Simulation summary

1. Ta3LiO8 (space group #14), temperature: 300, mass of: Li, mass: 23.0: Boltzmann equation in r2SCAN, with Li's mass set to 23 share of the lattice thermal conductivity that is tunnelling between modes at 300 K by the Boltzmann equation in r2SCAN, with one element's mass changed 20.70 %, share of the heat-carrying phonons' scattering that is by four-phonon collisions at 300 K by the Boltzmann equation in r2SCAN, with one element's mass changed 7.6 %, free path beyond which half of the heat is carried at 300 K by the Boltzmann equation in r2SCAN, with one element's mass changed 27.2 nm, lattice thermal conductivity along a at 300 K by the Boltzmann equation in r2SCAN, with one element's mass changed 2.57 W/(m K), lattice thermal conductivity along b at 300 K by the Boltzmann equation in r2SCAN, with one element's mass changed 3.39 W/(m K), lattice thermal conductivity along c at 300 K by the Boltzmann equation in r2SCAN, with one element's mass changed 2.63 W/(m K)
2. stannite Cu2ZnSiTe4 (space group I-42m), temperature: 300, mass of: Zn, mass: 200.0: Boltzmann equation in r2SCAN, with Zn's mass set to 200 share of the lattice thermal conductivity that is tunnelling between modes at 300 K by the Boltzmann equation in r2SCAN, with one element's mass changed 1.43 %, share of the heat-carrying phonons' scattering that is by four-phonon collisions at 300 K by the Boltzmann equation in r2SCAN, with one element's mass changed 11.5 %, free path beyond which half of the heat is carried at 300 K by the Boltzmann equation in r2SCAN, with one element's mass changed 146.0 nm, lattice thermal conductivity along a at 300 K by the Boltzmann equation in r2SCAN, with one element's mass changed 5.74 W/(m K), lattice thermal conductivity along b at 300 K by the Boltzmann equation in r2SCAN, with one element's mass changed 5.74 W/(m K), lattice thermal conductivity along c at 300 K by the Boltzmann equation in r2SCAN, with one element's mass changed 5.02 W/(m K)